Computed values

1. Si substituting for Rh at the Σ3 (112)[1-10] symmetric tilt grain boundary in CsCl-type RhAl, one solute atom per 0.87 nm²: RPBE (remark: not checked against measurements) segregation energy from a substitutional site in bulk RhAl (negative if bound) (most stable site) -1.15 eV